Computed values

Calculations on the surface reaction SiF_ads + H_ads → HF_ads + Si_ads on Mo(111) with RPBE//rev-vdW-DF2 (remark: not checked against measurements) yield a ΔE_rxn (species adsorbed separately) of 1.03 eV.
Calculations on the reaction SiOC(CH3)(CHC(CH3)(O))* → acac* + Si* on Si-terminated MnP-type RhSi(011) (axes b < a < c) (acac: acetylacetonate) with optB88-vdW//rev-vdW-DF2 (remark: not checked against measurements) yield a ΔE_rxn (species adsorbed separately) of 0.24 eV.